We ran DFT-r2SCAN on Mo substituting for Ta in M'-YTaO4 in P2/c (1 in 4) and found that its lattice parameter a is 5.111 angstrom, its b-axis lattice constant is 5.447 angstrom, its length of lattice vector c is 5.300 angstrom, its avg. dopant–NN distance (6 neighbors) is 2.014 angstrom and its volume change per atom is -0.387 %.
When rhombohedral SrRu2IrGa4 in R-3m is calculated with DFT-r2SCAN, the lattice parameter a is 4.214 angstrom and the length of lattice vector c is 27.80 angstrom.